[r2SCAN] MnNi9Zn2 (space group P4/mmm): Zn quadrupolar coupling magnitude = 0.440 MHz, maximum zinc nuclear quadrupole resonance (NQR) frequency = 0.132 MHz
[r2SCAN] CaLaIn2 (space group P4/mmm): mean net atomic charge of Ca from Bader analysis = 1.32 e, mean net atomic charge of La from Bader analysis = 1.22 e, mean net atomic charge of In from Bader analysis = -1.27 e
[r²SCAN+rVV10] RbGdMnS3 (space group Cmcm): separation of the two highest valence bands in the VBM spin channel = 0.00 eV
[r²SCAN+rVV10] CsRb2Cu3As2 (space group R-3m): first-neighbor distance r(Cu–As) = 2.33 Å, first-neighbor distance r(Rb–As) = 3.47 Å, first-neighbor distance r(Cs–Rb) = 3.82 Å